We ran HSE12s on HfPtCu2 (P4/mmm) and found that its volume is 15.5 Å3/atom.
When Sr2Mg2SiGe (Pmc21, #26) is calculated with hybrid DFT (HSE06), the volume is 25.6 Å3/atom.
When NbGe2 (I4/mmm, #139) is calculated with MACE-MPA-0 (machine-learned potential), the volume is 16.7 Å3/atom.
We ran DFT (r2SCAN) on K2LiInCl6 (P-3m1, #164) and found that its volume is 26.6 Å3/atom.